Within PET-MAD-S 1.6 (machine-learned potential), Ga_Be in HfBe2 (space group P6/mmm) (site fraction 1/24) is found to have an energy of substitution of -1.02 eV.
Within PBEsol+U, ZnSnCdO3 (space group P21/m) is found to have a computed electronic band gap of 0.71 eV.
The (010) surface of Au2GaSn2 (space group Cmc21) (19.4 Å film) was studied in r2SCAN, where its surface energy equals 0.64 J m⁻².
Within HSE06, neutral V_Zr (next to 12 Al, 3 Y and 1 Zr) in Al8Zr3Y (space group R3m) (36-atom cell, μi = μi(pure element)) (remark: doubtful: it includes the strain energy of another functional's geometry) is found to have an energy of formation of 1.79 eV.
Within LDA, neutral V_Ca in CaGe3S4 (space group Pm) (32-atom supercell) is found to have a computed widest gap in the density of states around EF of 0.700 eV and a computed E_gap (HOMO-LUMO) of 0.000 eV.
LiZrRhPb (space group F-43m) was studied in PET-OMat-S (machine-learned potential), where its shear modulus (VRH average) equals 51.26 GPa, its aggregate Young's modulus Y (VRH) equals 133.4 GPa, its c11 equals 156.8 GPa, its c12 equals 89.48 GPa, its c44 equals 67.92 GPa and its ν_VRH equals 0.301.
Within PBEsol, the (100) face of CdK2Cl4 (space group C2/m) (thickness t = 5.7 Å) is found to have an ionisation energy of 5.89 eV.
VW2 (space group I4/mmm) was studied in PBEsol, where its volume equals 14.7 Å^3/atom.
Within HSE06, the (110) surface of Ba4GaO (space group Pmn21) (12.4 Å film) is found to have a computed electronic band gap of 0.00 eV.
Within r2SCAN+D3(BJ), Hf4Se3STe4 (space group Cm) is found to have a mean interatomic distance between sulfur and its 3 nearest neighbouring atoms of 2.543 Å and a mean interatomic distance between selenium and its 3 nearest neighbouring atoms of 2.673 Å.
Within vdW-DF-C09, the (110) face of SnPd8 (space group I4/mmm) (thickness t = 11.7 Å) is found to have a work function Φ of 5.04 eV.
Within vdW-DF-cx, InNbHfC (space group P-3m1) is found to have a D(E) averaged from about 0.4 eV below to about 0.4 eV above EF of 0.346 states/eV per atom.